Computed values

Task: estimate the r2SCAN meta-GGA result for a neutral Sb vacancy in Pt2SnSb2Te (P21).
Answer: change of the net moment by a vacancy 0.00 μB

Q: What does r2SCAN meta-GGA give for a neutral N vacancy (V(N)) in Ti₅N₂ (C2/c, monoclinic)?
A: The change of the net moment by a vacancy is 0.00 μB.

Task: estimate the HSE06 hybrid DFT result for a neutral O vacancy (V(O)) in Ag₂W₂O₇ (P1̄, triclinic).
Answer: change of the net moment by a vacancy 0.00 μB

Q: What does r2SCAN meta-GGA give for a neutral Ga vacancy (V(Ga)) in GaAlSb₂ (P4̄m2, tetragonal)?
A: The change of the net moment by a vacancy is 1.04 μB.

Q: What does r2SCAN meta-GGA give for a neutral N vacancy (V(N)) in Ti₃AgN (Cmcm, orthorhombic)?
A: The change of the net moment by a vacancy is 0.00 μB.

Task: estimate the r2SCAN meta-GGA result for a neutral O vacancy (V(O)) in ZnRu₂O₆ (P321, trigonal).
Answer: change of the net moment by a vacancy 0.24 μB

Q: What does r2SCAN meta-GGA give for a neutral Zn vacancy (V(Zn)) in Mg₂HgZnS₄ (I4̄2m, tetragonal)?
A: The change of the net moment by a vacancy is 0.00 μB.

Task: estimate the r2SCAN meta-GGA result for a neutral Co vacancy (V(Co)) in Fe₅Co₄Ge (C2/m, monoclinic).
Answer: change of the net moment by a vacancy -1.74 μB

Task: estimate the r2SCAN meta-GGA result for a neutral O vacancy in CaNiPd3O8 (R-3m).
Answer: change of the net moment by a vacancy 0.00 μB

Task: estimate the r2SCAN+rVV10 result for a neutral In vacancy (V(In)) in Cu₂InSe₃ (Cc, monoclinic).
Answer: change of the net moment by a vacancy 0.00 μB

Task: estimate the r2SCAN meta-GGA result for a neutral N vacancy (V(N)) in Zr₅BN₄ (I4/m, tetragonal).
Answer: change of the net moment by a vacancy 0.00 μB

Q: What does r2SCAN meta-GGA give for a neutral Hf vacancy in Hf2Si (I4/mcm)?
A: The change of the net moment by a vacancy is 0.00 μB.

Task: estimate the r2SCAN meta-GGA result for a neutral S vacancy in BaPdS2 (Cmcm).
Answer: change of the net moment by a vacancy 0.00 μB

Task: estimate the r2SCAN meta-GGA result for a neutral Se vacancy (V(Se)) in BiCu₃Se₄ (I4̄2m, tetragonal).
Answer: change of the net moment by a vacancy 0.00 μB

Q: What does r2SCAN meta-GGA give for a neutral O vacancy (V(O)) in ThIr₂O₆ (P3̄1m, trigonal)?
A: The change of the net moment by a vacancy is 0.00 μB.

Q: What does r2SCAN meta-GGA give for a neutral Te vacancy (V(Te)) in K₂HgGeTe₄ (I4̄2m, tetragonal)?
A: The change of the net moment by a vacancy is 0.00 μB.

Q: What does r2SCAN meta-GGA give for a neutral S vacancy (V(S)) in CaHfS₃ (Pnma, orthorhombic)?
A: The change of the net moment by a vacancy is 0.00 μB.

Task: estimate the r2SCAN+rVV10 result for a neutral Te vacancy (V(Te)) in K₃SbTe₃ (P2₁3, cubic).
Answer: change of the net moment by a vacancy 0.00 μB

Q: What does r2SCAN+rVV10 give for a neutral Cu vacancy (V(Cu)) in LaCuTeSe (P2₁/c, monoclinic)?
A: The change of the net moment by a vacancy is 0.00 μB.

Task: estimate the r2SCAN meta-GGA result for a neutral Ni vacancy (V(Ni)) in half-Heusler TiNiSn.
Answer: change of the net moment by a vacancy 0.00 μB

Q: What does HSE06 hybrid DFT give for a neutral Se vacancy (V(Se)) in chalcopyrite AgGaSe₂?
A: The change of the net moment by a vacancy is 0.00 μB.

Task: estimate the r2SCAN+rVV10 result for a neutral Te vacancy (V(Te)) in defect chalcopyrite CdGa₂Te₄.
Answer: change of the net moment by a vacancy 0.00 μB

Q: What does r2SCAN meta-GGA give for a neutral O vacancy (V(O)) in Sr₂Ir₃O₈ (C2/m, monoclinic)?
A: The change of the net moment by a vacancy is 0.00 μB.

Task: estimate the r2SCAN+rVV10 result for a neutral As vacancy (V(As)) in YAsS (Pnma, orthorhombic).
Answer: change of the net moment by a vacancy 0.00 μB

Q: What does r2SCAN meta-GGA give for a neutral O vacancy (V(O)) in Ag₆GeO₄(SO₄) (I4₁/amd, tetragonal)?
A: The change of the net moment by a vacancy is 0.00 μB.

Task: estimate the r2SCAN meta-GGA result for a neutral Ga vacancy (V(Ga)) in GaCrO₃ (C2/c, monoclinic).
Answer: change of the net moment by a vacancy 0.16 μB

Task: estimate the r2SCAN meta-GGA result for a neutral Y vacancy (V(Y)) in Y₂PtGe (P2₁/m, monoclinic).
Answer: change of the net moment by a vacancy 0.00 μB

Task: estimate the r2SCAN meta-GGA result for a neutral O vacancy (V(O)) in SrRu₂O₆ (P3̄1m, trigonal).
Answer: change of the net moment by a vacancy 0.00 μB

Q: What does r2SCAN meta-GGA give for a neutral N vacancy (V(N)) in Hf₄InN₂ (Cmcm, orthorhombic)?
A: The change of the net moment by a vacancy is 0.00 μB.

Task: estimate the r2SCAN meta-GGA result for a neutral Mo vacancy (V(Mo)) in wolframite-type MnMoO₄ (P2/c, monoclinic).
Answer: change of the net moment by a vacancy 0.00 μB

Task: estimate the r2SCAN meta-GGA result for a neutral S vacancy (V(S)) in hatchite (TlAgPbAs₂S₅).
Answer: change of the net moment by a vacancy 0.00 μB

Task: estimate the r2SCAN meta-GGA result for a neutral La vacancy (V(La)) in La₃NbO₇ (Cmcm, orthorhombic).
Answer: change of the net moment by a vacancy 1 μB